Computed values

Σ31 (651)[-111] symmetric tilt grain boundary in bcc W by DFT (r2SCAN) (remark: not checked against measurements) => work of separation 5.09 J m-2
β-Si3N4(0001) covered with NH2 (6.0 nm⁻²) and NH (6.0 nm⁻²), band of the bend of NH bonded to two Si (the higher in wavenumber of 2 such; 3 modes per cell) at the reacting site after the step N-H* + SiH2I2 → N-SiH2I* + HI, supercell cross-section 1.5 nm² by rev-vdW-DF2 (remark: such values missed their lab check in r2SCAN+rVV10; the product may have lower forms) => intensity-weighted mean harmonic frequency 1175 cm-1
amorphous In-Ga-Zn oxide (In:Ga:Zn = 2:1:1), In atom (with a share of the trapped electrons; neighbours O at 2.21, 2.23, 2.28 and 2.49 Å; nearest metal Zn at 2.86 Å; 4.08 Å from the defect) at interstitial H (charge -1; as a hydroxyl; nearest metals Ga at 2.3 Å, Ga at 2.4 Å, Zn at 2.6 Å, Zn at 2.6 Å and Zn at 2.6 Å) by HSE06 on r2SCAN geometries (remark: such values missed their lab check, which had only other elements; a learned potential made the glass; it may ionize in a larger cell; metals trap two of the electrons, and in HSE06 such forms are almost never as stable as charge +1; the sign means little, as η is near 1) => nuclear quadrupole interaction constant C_Q(¹¹⁵In) -182 MHz, asymmetry ηQ of the quadrupole coupling tensor 0.83
C2H6O2 binding to [Cu(H2O)6]²⁺ in water (giving [Cu(C2H6O2)(H2O)5]²⁺ + H2O), ligand, in any protonation state: ethylene glycol by r2SCAN-D4/SMD//B3LYP-D4 with 12 explicit outer waters (remark: the same calculation in ωB97M-V/SMD missed its lab check; the method's mean absolute error on like measurements is 1.9 log units; a species often fell apart among outer waters) => log10 of the stability constant at 25 °C -0.8
monoclinic zirconia, Fe replacing Zr (Fe_Zr), charge +2, spin 3, about C1 symmetry, nucleus: O with 1 Fe at 1.80 Å and 2 Zr at 2.18 to 2.21 Å, 1.8 Å from the atom with the most spin by hybrid DFT (HSE06) => ¹⁷O HFC principal value Aii (lowest in magnitude) 1.72 MHz, ¹⁷O principal hyperfine coupling constant (middle by magnitude) -4.64 MHz, ¹⁷O HFC principal value Aii (greatest in magnitude) -11.7 MHz, core-polarization contribution to the ¹⁷O isotropic hyperfine coupling constant 2.99 MHz
intermediate in the gas-phase ligand-exchange reaction TaBr5 + AlH3 → TaHBr4 + AlH2Br, total spin 0, having both the existing and the new bonds by PBE0-D3(BJ)//ωB97X-D3(BJ) (remark: not checked against measurements) => enthalpy change from the free reactants at 298 K -135.8 kJ/mol
CrB-type tantalum monoboride by optB88-vdW//rev-vdW-DF2 (remark: not checked against measurements) => harmonic formation free energy at 200 °C -0.752 eV atom⁻¹, harmonic formation free energy at 300 °C -0.748 eV atom⁻¹, harmonic formation free energy at 400 °C -0.744 eV atom⁻¹
(30-31) twin in WC-type MoP by RPBE (remark: not checked against measurements) => grain boundary energy 1.325 J m-2